First-principles data

LaYO3 in Ibca | DFT-HSE06 | electronic dielectric constant: 3.63 | lowest zone-center optical phonon frequency: 74 cm⁻¹ | highest Γ-point phonon frequency including LO–TO splitting: 599 cm⁻¹
orthorhombic YMnO₃ | HSE06, on the structure from r2SCAN | electronic dielectric constant: 4.88
La7Ag8GaO16 in Cm | B3LYP | electronic dielectric constant: 4.07 | lowest zone-center optical phonon frequency: 29 cm⁻¹ | highest Γ-point phonon frequency including LO–TO splitting: 639 cm⁻¹
beta-Al₂TiO₅ | DFT-HSE06 | electronic dielectric constant: 3.63 | lowest zone-center optical phonon frequency: 162 cm⁻¹ | highest Γ-point phonon frequency including LO–TO splitting: 975 cm⁻¹
tetragonal LaVO₄ in #141 | DFT-r2SCAN | electronic dielectric constant: 3.91 | lowest zone-center optical phonon frequency: 84 cm⁻¹ | highest Γ-point phonon frequency including LO–TO splitting: 942 cm⁻¹
SrGeTeO₆ in #149 | DFT-HSE06 | electronic dielectric constant: 3.09 | lowest zone-center optical phonon frequency: 123 cm⁻¹ | highest Γ-point phonon frequency including LO–TO splitting: 760 cm⁻¹
YBiO₃ in #161 | DFT-HSE06 | electronic dielectric constant: 4.28 | lowest zone-center optical phonon frequency: 69 cm⁻¹ | highest Γ-point phonon frequency including LO–TO splitting: 631 cm⁻¹